DFT results

PBEsol ΔSCF on HSE06 geometries gives a C atom (bonded to 4 Si at 1.89 to 1.99 Å; 3.0 Å from the defect's centre; 1.9 Å into the 4H-SiC from the interface) at a C vacancy (charge 0; 3.7 Å into the 4H-SiC from the interface) in a stack of 4H-SiC(1-100) with an overlayer of SiO2 (remark: atoms' shifts narrowly missed their lab check; one small model of the interface) a ΔE_B(C 1s) relative to the mean E_B inside the 4H-SiC without the defect of 0.29 eV, an initial-state part of ΔE_B(C 1s) w.r.t. the mean E_B of interior sites in 4H-SiC with the defect absent of 0.39 eV and a screening contribution to the C 1s binding-energy shift, referenced to the average peak position inside the 4H-SiC without the defect of -0.10 eV. HSE06 ΔSCF on r²SCAN+rVV10 geometries predicts that a C atom (bonded to 3 H and Si; one of 6 alike) of intact adsorbed SiMe3(NHSiMe3) on amorphous HfO2 surface with F at an areal density of 6.7 atoms/nm² (coverage 0.84 per nm²) (remark: not checked against measurements; one small patch, and a learned potential made the glass; the surface is metastable, as it has a lower form) has a core-level C 1s binding-energy shift (relative to C bonded to 3 H and Si in gaseous SiMe3(NHSiMe3)) of 0.27 eV. r²SCAN ΔSCF on r²SCAN+rVV10 geometries predicts that a C atom (in C7H14HfN3; bonded to H, 2 C and Hf; one of 5 alike) of the adsorbed product of the step O-Hf(C5H5)(NMe2)2* + N2H4 → O-Hf(C5H5)(NMe2)(NHNH2)* + HNMe2 (earlier: HfCp(NMe2)3 binds at O-H and loses NMe2 as HNMe2) on OH-terminated α-cristobalite SiO2(101) bearing 4.9 single Si–OH groups per square nanometer (coverage 0.61 per nm²) (remark: not checked against measurements; the product may have lower forms) has a C 1s core-level shift with respect to C bound to H, 2 C and Hf in gas-phase CpHf(NMe2)3 of 0.59 eV, an initial-state part of the C 1s shift (relative to C bonded to H, 2 C and Hf in gaseous HfCp(NMe2)3) of 1.07 eV and a final-state part of the C 1s core-level shift relative to C bonded to H, 2 C and Hf in gas-phase HfCp(NMe2)3 of -0.48 eV. r²SCAN ΔSCF on r²SCAN+rVV10 geometries gives a C atom (in C2H5; bonded to 2 H and C, and to Pt of the surface; one of 2 alike) of reacted AlEt3 (split into C2H5Al (on Pt) and 2 × C2H5 (on Pt)) on pristine platinum (111) substrate (coverage 0.94 per nm²) (remark: not checked against measurements; other products may be lower) a core-level C 1s binding-energy shift (relative to C bonded to 2 H, C and Al in gaseous AlEt3, after adding the adsorbate-free surface's work function) of -0.33 eV, an initial-state part of the C 1s shift (relative to C bonded to 2 H, C and Al in gaseous AlEt3, after adding the adsorbate-free surface's work function) of 2.52 eV and a final-state (screening) part of the C 1s shift (relative to C bonded to 2 H, C and Al in gaseous AlEt3, after adding the adsorbate-free surface's work function) of -2.85 eV. PBEsol ΔSCF on r²SCAN geometries predicts that a C-on-As substitution neighboring antisite Ga on the As sublattice (C_As–Ga_As) in zinc blende gallium(III) arsenide (charge +1, atom: C with 4 Ga at 2.00 to 2.05 Å, part of the defect) (remark: such values missed their lab check; the ground state's spin is unsure; one k-point can split like atoms by about 0.3 eV; less sure, as charge may have moved towards the hole) has a C 1s binding energy minus that of carbon substituting for arsenic in charge state -1 of 0.31 eV. r²SCAN ΔSCF on r²SCAN+rVV10 geometries predicts that a C atom (bonded to 3 H and C) of intact adsorbed BuSH on bare W(110) (coverage 0.88 per nm²) (remark: not checked against measurements; at best metastable, as a reacted form is lower; the hole is probably overscreened in this small cell) has a core-level C 1s binding-energy shift (relative to C bonded to 3 H and C in gaseous BuSH, after adding the adsorbate-free surface's work function) of -0.78 eV and a final-state (screening) part of the C 1s shift (relative to C bonded to 3 H and C in gaseous BuSH, after adding the adsorbate-free surface's work function) of -1.55 eV. RPBE ΔSCF on r²SCAN+rVV10 geometries gives a C atom (in C6H6N; bonded to H and 2 C, and to Mo of the surface; C-C 1.43 to 1.46 Å, C-surface Mo 2.25 Å; one of 2 alike) of the adsorbed product of the step aniline → NHPh* + H* (aniline dissociates at a bond to H) on pristine molybdenum (110) substrate (coverage 0.89 per nm²) (remark: not checked against measurements; the product may have lower forms) a core-level C 1s binding-energy shift (relative to C bonded to H and 2 C in gaseous aniline, C-C 1.39 to 1.40 Å, after adding the adsorbate-free surface's work function) of -1.37 eV. RPBE ΔSCF on r²SCAN+rVV10 geometries predicts that a C atom (bonded to H, 2 C and Ru; one of 6 alike) of intact adsorbed Ru(EtCp)2 on adsorbate-free cubic-phase TaN(100) with structural distortion (coverage 0.65 per nm²) (remark: not checked against measurements; the thin slab distorts; the surface is metastable, as it has a lower form; a lower magnetic state wasn't used; partly dissociated, with a bond stretched by over 18%; the slab is probably too thin, so it may be 0.4 eV off; a bond of the surface opens; a charge-transfer final state, so the main line may lie higher) has a core-level C 1s binding-energy shift (relative to C bonded to H, 2 C and Ru in gaseous Ru(EtCp)2, a mean over 6 such atoms, after adding the adsorbate-free surface's work function) of -2.00 eV. r²SCAN ΔSCF on r²SCAN+rVV10 geometries predicts that a C atom (bonded to 3 H and B, and to Ti of the surface; one of 2 alike) of intact adsorbed BMe3 on clean TiN(100) surface (coverage 0.86 per nm²) (remark: not checked against measurements; the hole is probably overscreened in this small cell) has a core-level C 1s binding-energy shift (relative to C bonded to 3 H and B in gaseous BMe3, after adding the adsorbate-free surface's work function) of -2.52 eV and a final-state (screening) part of the C 1s shift (relative to C bonded to 3 H and B in gaseous BMe3, after adding the adsorbate-free surface's work function) of -2.44 eV. PBEsol ΔSCF on r²SCAN+rVV10 geometries gives a C atom (in a molecule with no bond to the surface; bonded to 3 H and O; one of 3 alike) of intact adsorbed SiPh(OMe)3 on β-Si3N4(0001) with 6.0 NH2 and 6.0 NH per nm² (coverage 0.67 per nm²) (remark: not checked against measurements) a ΔBE(C 1s) referenced to C with 3 H neighbors and one O neighbor in gaseous SiPh(OMe)3 of -0.91 eV. r²SCAN ΔSCF on r²SCAN+rVV10 geometries gives a C atom (in C12H29N3Ta; bonded to N and 3 C) of reacted Ta(NtBu)(NEt2)3 (split into C12H29N3Ta (on Si) and C4H10N (on Si)) on p(2×2) asymmetric-dimer reconstruction of clean Si(100) (coverage 0.42 per nm²) (remark: not checked against measurements; other products may be lower) a core-level C 1s binding-energy shift (relative to C bonded to N and 3 C in gaseous Ta(NtBu)(NEt2)3) of 0.48 eV, an initial-state part of the C 1s shift (relative to C bonded to N and 3 C in gaseous Ta(NtBu)(NEt2)3) of 1.93 eV and a final-state (screening) part of the C 1s shift (relative to C bonded to N and 3 C in gaseous Ta(NtBu)(NEt2)3) of -1.45 eV. r²SCAN ΔSCF on r²SCAN+rVV10 geometries gives a C atom (in C2H3O2; bonded to 2 O and C) of reacted acetic acid (split into C2H3O2 (on Ti) and H (on O)) on bare rutile TiO2(110) (coverage 0.87 per nm²) (remark: not checked against measurements; other products may be lower; less sure, as electrons probably drifted into a level that the hole pulls down) a C 1s binding energy shift relative to C bonded to 2 O and C in gas-phase AcOH of -0.66 eV and a ΔBE_final-state(C 1s) vs. C bonded to 2 O and C in AcOH(g) of -2.27 eV. PBEsol ΔSCF on r²SCAN+rVV10 geometries predicts that a C atom (bonded to 3 H and N; one of 4 alike) of intact adsorbed Hf(NEtMe)4 on (111)-oriented CoSi2 with a bare surface ending in the atomic planes Si, Co, Si (coverage 0.91 per nm²) (remark: not checked against measurements) has a core-level C 1s binding-energy shift (relative to C bonded to 3 H and N in gaseous Hf(NEtMe)4, a mean over 4 such atoms, after adding the adsorbate-free surface's work function) of -0.19 eV. HSE06 ΔSCF on r²SCAN+rVV10 geometries gives a C atom (bonded to 3 H and C; one of 2 alike) of intact adsorbed acetylacetone (enol) on bare a-Al2O3 surface (coverage 0.90 per nm²) (remark: not checked against measurements; one small patch, and a learned potential made the glass; at best metastable, as a reacted form is lower) a ΔBE(C 1s) relative to the C bonded to 3 H and C in gaseous acacH, average of 2 such atoms of -0.20 eV. r²SCAN ΔSCF on r²SCAN+rVV10 geometries predicts that a C atom (in C6H16HfN2; bonded to 3 H and C; one of 2 alike) of the adsorbed product of the step O-H* + O-Hf(NEtMe)3* → (O)2Hf(NEtMe)2* + HNEtMe (earlier: Hf(NEtMe)4 binds at O-H and loses NEtMe as HNEtMe) on hydroxylated monoclinic ZrO2(-111), with 4.5 bridging OH per nm² (coverage 0.75 per nm²) (remark: not checked against measurements; the product may have lower forms) has a C 1s core-level shift (CLS) relative to the C atom with 3 H and one C as nearest neighbors in the free Hf(NEtMe)4 molecule of -0.59 eV, a carbon 1s initial-state core-level shift relative to C bonded to 3 H and C in gaseous Hf(NEtMe)4 of 0.11 eV and a ΔBE_final(C 1s) vs. gas-phase TEMAHf, C with 3 H and C neighbours of -0.70 eV. r²SCAN ΔSCF on r²SCAN+rVV10 geometries gives a C atom (bonded to H, 2 C and Zr; one of 5 alike) of intact adsorbed ZrCp(NMe2)3 on pristine NiSi(010) in the Pnma setting with b as the smallest lattice parameter (coverage 0.44 per nm²) (remark: not checked against measurements; the thin slab distorts; the surface is metastable, as it has a lower form; partly dissociated, with a bond stretched by over 18%; a charge-transfer final state, so the main line may lie higher) a core-level C 1s binding-energy shift (relative to C bonded to H, 2 C and Zr in gaseous ZrCp(NMe2)3, after adding the adsorbate-free surface's work function) of -0.26 eV and a final-state (screening) part of the C 1s shift (relative to C bonded to H, 2 C and Zr in gaseous ZrCp(NMe2)3, after adding the adsorbate-free surface's work function) of -1.73 eV. r²SCAN ΔSCF on r²SCAN+rVV10 geometries predicts that a C atom (bonded to H, 2 C and Ru, and to Ru of the surface; one of 2 alike) of intact adsorbed Ru(EtCp)2 on pristine ruthenium (0001) substrate (coverage 0.99 per nm²) (remark: not checked against measurements; at best metastable, as a reacted form is lower) has a core-level C 1s binding-energy shift (relative to C bonded to H, 2 C and Ru in gaseous Ru(EtCp)2, a mean over 2 such atoms, after adding the adsorbate-free surface's work function) of 0.13 eV, an initial-state part of the C 1s shift (relative to C bonded to H, 2 C and Ru in gaseous Ru(EtCp)2, a mean over 2 such atoms, after adding the adsorbate-free surface's work function) of 2.31 eV and a final-state (screening) part of the C 1s shift (relative to C bonded to H, 2 C and Ru in gaseous Ru(EtCp)2, a mean over 2 such atoms, after adding the adsorbate-free surface's work function) of -2.18 eV. r²SCAN ΔSCF on r²SCAN+rVV10 geometries gives a C atom (bonded to H and 2 C) of intact adsorbed hexafluoroacetylacetone (enol) on hydroxyl-covered wurtzite-type ZnO(0001) bearing 5.6 bridge-bonded OH groups per square nanometer (coverage 0.92 per nm²) (remark: not checked against measurements; the slab has an unscreened polarization field; a bond of the surface opens) a C 1s CLS (ref. C bonded to H and 2 C in Hhfac gas) of -4.43 eV, an initial-state part of the C 1s shift (relative to C bonded to H and 2 C in gaseous Hhfac) of -2.85 eV and a final-state (screening) part of the C 1s shift (relative to C bonded to H and 2 C in gaseous Hhfac) of -1.58 eV. PBEsol ΔSCF on r²SCAN+rVV10 geometries predicts that a C atom (bonded to 2 H, C and S) of intact adsorbed EtSH on bare zinc-blende ZnS(110) (coverage 0.82 per nm²) (remark: not checked against measurements) has a ΔBE(C 1s) relative to C bonded to 2 H, C and S in gaseous C2H5SH of -0.51 eV. PBEsol ΔSCF on r²SCAN+rVV10 geometries predicts that a C atom (in C2H6Al; bonded to 3 H and Al; one of 2 alike) of the adsorbed product of the step O-H* + AlMe3 → O-AlMe2* + CH4 on hydroxylated rutile SnO2(110) with terminal OH groups at 4.7 per nm² and bridging OH groups at 4.7 per nm² (coverage 0.78 per nm²) (remark: not checked against measurements; the product may have lower forms) has a ΔE_B(C 1s) relative to gaseous Me3Al (reference C bound to 3 H and Al) of -1.45 eV. PBEsol ΔSCF on r²SCAN+rVV10 geometries gives a C atom (bonded to 3 H and Al; C-Al 2.00 Å; one of 2 alike) of intact adsorbed AlMe3 on AlN(10-10) with one NH2 on each surface Al atom and one H on each surface N atom (coverage 1.08 per nm²) (remark: not checked against measurements) a ΔE_B(C 1s) relative to gaseous Me3Al (reference C bound to 3 H and Al) of -2.28 eV. HSE06 ΔSCF on r²SCAN+rVV10 geometries gives a C atom (in C6H18N3Zr; bonded to 3 H and N; one of 6 alike) of the adsorbed product of the step O-H* + Zr(NMe2)4 → O-Zr(NMe2)3* + HNMe2 on hydroxylated hexagonal La2O3(0001), with 10.0 OH per nm² (coverage 0.83 per nm²) (remark: not checked against measurements; one of several forms of this termination; the surface is metastable, as it has a lower form; the product may have lower forms; a little less sure, as it converged slowly) a C 1s core-level shift (CLS) vs. gas-phase Zr(NMe2)4 C bonded to 3 H and N, mean of 8 alike atoms of -1.93 eV. r²SCAN ΔSCF on r²SCAN+rVV10 geometries predicts that a C atom (in CH3; bonded to 3 H, and to Si of the surface) of reacted GaMe3 (split into C2H6Ga (on Ge) and CH3 (on Si)) on bare Si0.5Ge0.5(100) in the p(2×2) buckled-dimer reconstruction (coverage 0.82 per nm²) (remark: not checked against measurements; one random arrangement of the alloy; other products may be lower) has a C 1s core-level shift (CLS) referenced to C with 3 H and one Ga as bonded neighbors in the free TMGa molecule of -0.77 eV, an initial-state contribution to the C 1s core-level shift relative to C bonded to 3 H and Ga in gaseous GaMe3 of 1.05 eV and a ΔE_FS for C 1s relative to C bonded to 3 H and Ga in gaseous GaMe3 of -1.82 eV. RPBE ΔSCF on r²SCAN+rVV10 geometries predicts that a C atom (bonded to 3 H and C) of intact adsorbed AlH3(NEtMe2) on bare Cu(111) (coverage 1.14 per nm²) (remark: not checked against measurements; at best metastable, as a reacted form is lower; the hole is probably overscreened in this small cell; a charge-transfer final state, so the main line may lie higher) has a core-level C 1s binding-energy shift (relative to C bonded to 3 H and C in gaseous AlH3(NEtMe2), after adding the adsorbate-free surface's work function) of -0.32 eV.